We ran PBEsol on HSE06 geometries on the Co<sub>La</sub> defect in A-lanthanum sesquioxide (charge +2, spin 3, about Cs symmetry) (remark: a lower, rearranged state exists; not a gapped ground state in this method) and found that its combined contribution of all cobalt atoms to the net spin magnetisation is 3.01 electrons, its combined contribution of all lanthanum atoms to the net spin magnetisation is 0.07 electrons and its combined contribution of all oxygen atoms to the net spin magnetisation is 2.92 electrons.